Calculations on CoRhZrTe6 [C2/m] with r2SCAN+rVV10 yield a net magnetization of 0.0 Bohr magnetons per atom.